Calculated properties

1. O vacancy near the a-HfO2/monolayer-WS2 interface, site in the amorphous HfO2 film, 5.2 Å off interface 1, CN = 4 (Hf): HSE06+D3(BJ) (remark: one site in one model; one charge is only metastable; this method missed its lab check) (+1/0) charge transition level above the VBM of monolayer WS2 2.14 eV, transition level below conduction band of monolayer WS2 (+1/0) -0.07 eV, Et − Ev (+1/0), a-HfO2 3.44 eV, (+1/0) charge transition level below the CBM of amorphous HfO2 2.12 eV